Simulation summary

formula  symmetry  theory  result
Ir3Te4Se2  C2/m  DFT (r2SCAN)  unscreened plasma energy of free electrons 1.80 eV; least unscreened plasma energy over polarisations 1.03 eV; lowest plasmon 20.45 eV; interband onset 0.54 eV; sunlight absorbed by an opaque piece 53 %; daylight through a 10 nm film 25 %
Pd8InBi2  Immm  DFT (r2SCAN)  states at Fermi level with spin-orbit coupling 0.33 per eV per atom
monoclinic Li2S5O16  C2/c, no. 15  DFT (r2SCAN)  electron density of states mass 0.99 m_e; effective density of conduction states at 300 K 2.5e+19 per cm³; distance to the next conduction band 0.36 eV; hole density of states mass 30 m_e; effective density of valence states at 300 K 4.1e+21 per cm³; distance to the next valence band 0.00 eV
tetragonal CaScSb (calcium scandium antimonide)  I4/mmm, no. 139  r2SCAN+rVV10  mean interband ε2 from 800 to 2500 nm 8.2
rhombohedral YPt3Ga3 intermetallic  R-3, no. 148  DFT (r2SCAN)  permittivity at 633 nm (ε1) 4.5; permittivity at 633 nm (ε2) 25
Mg2Fe3Sn  R-3m  DFT (r2SCAN)  states at Fermi level with spin-orbit coupling 0.71 per eV per atom
orthorhombic FeNi5Pt2 intermetallic  Pbam, no. 55  DFT (r2SCAN)  electrons per atom (filled shells, Fe 3d) 6.5; band centre from the Fermi level (filled shells, Fe 3d) -3.71 eV; electrons per atom (filled shells, Ni 3d) 8.8; band centre from the Fermi level (filled shells, Ni 3d) -2.16 eV; electrons per atom (filled shells, Pt 5d) 9.1; band centre from the Fermi level (filled shells, Pt 5d) -4.01 eV
Y8PtAs3Se4  R-3m  DFT (r2SCAN)  magnetisation 0.021 T; spin polarisation at Fermi level 10 %